DFT results

[r2SCAN] GdAlO2 (space group P21/c): formation energy per atom = -3.01 eV/atom
[r²SCAN+rVV10] orthorhombic Sc2S5 (space group No. 44): formation energy per atom = -1.43 eV/atom
[r²SCAN+rVV10] trigonal Mn5TeCl9 (space group No. 164): formation energy per atom = -1.53 eV/atom
[r2SCAN] hexagonal Mo5V2N8 (space group No. 193), non-spin-polarized: formation energy per atom = -0.76 eV/atom
[r2SCAN] monoclinic NiV3Y2 (space group No. 5), non-spin-polarized: formation energy per atom = 0.18 eV/atom
[r²SCAN+U] Er6Mn5O18 (space group P21/c): formation energy per atom = -3.07 eV/atom
[r²SCAN+U+rVV10] CoSbO2(PO4) (space group P-1): formation energy per atom = -1.81 eV/atom
[r2SCAN] triclinic HfScGe2N5 (space group No. 2): formation energy per atom = -0.99 eV/atom
[r2SCAN] tetragonal RuGaO4 (space group No. 119): formation energy per atom = -1.38 eV/atom
[HSE06] Mo2SiO5 (space group R32): formation energy per atom = -2.16 eV/atom
[r²SCAN+rVV10] Zn2SiO4 (space group Pmn21), no spin: formation energy per atom = -2.27 eV/atom [expt.: Zn2SiO4 (R-3): formation enthalpy -1636.7 kJ/mol, or -2.4233 eV/atom (298 K)]
[r²SCANh] monoclinic NbTa2O8 (space group No. 12): formation energy per atom = -2.86 eV/atom
[r2SCAN] Cr2GaGe (space group P-4m2): formation energy per atom = -0.02 eV/atom
[r²SCAN+U] orthorhombic TiMn2O6 (space group No. 30): formation energy per atom = -2.30 eV/atom
[r²SCAN+rVV10] triclinic Mo2Au2CoTe5 (space group No. 2): formation energy per atom = -0.16 eV/atom
[r2SCAN] HfGe2N4 (space group Pnma): formation energy per atom = -0.72 eV/atom
[r²SCAN+rVV10] monoclinic Mg9Bi2Te6 (space group No. 5): formation energy per atom = -0.76 eV/atom
[r²SCAN+rVV10] orthorhombic Co2NbAs3 (space group No. 62): formation energy per atom = -0.27 eV/atom
[r²SCAN+U] monoclinic Cu3Li2O4 (space group No. 12): formation energy per atom = -1.24 eV/atom
[r²SCAN+rVV10] Y2SbO5 (space group P1): formation energy per atom = -3.08 eV/atom
[r2SCAN] antiperovskite AlLu3C (space group No. 221): formation energy per atom = -0.58 eV/atom
[r2SCAN] cubic Ni2Si3P (space group No. 224): formation energy per atom = -0.23 eV/atom
[r2SCAN] trigonal Sn2Zn5Pt3 (space group No. 164): formation energy per atom = -0.46 eV/atom
[r2SCAN] monoclinic GaSc2O4 (space group No. 14): formation energy per atom = -3.18 eV/atom
[r2SCAN] ScCrO2 (space group P2/c): formation energy per atom = -2.73 eV/atom
[r2SCAN] hexagonal TlPd3 (space group No. 194): formation energy per atom = -0.22 eV/atom
[r²SCAN+rVV10] cubic Hg4PoTe3 (space group No. 215): formation energy per atom = -0.12 eV/atom
[r2SCAN] rhombohedral Be4BC2N (space group No. 166): formation energy per atom = -0.28 eV/atom
[PBEsol] tetragonal Zr2PbO2 (space group No. 139): formation energy per atom = -2.15 eV/atom
[r2SCAN] monoclinic Sc3SrAs3 (space group No. 12): formation energy per atom = -1.38 eV/atom
[r2SCAN] rhombohedral Zr7C2 (space group No. 160): formation energy per atom = -0.47 eV/atom
[r2SCAN] ZnGeC (space group P-1): formation energy per atom = 0.07 eV/atom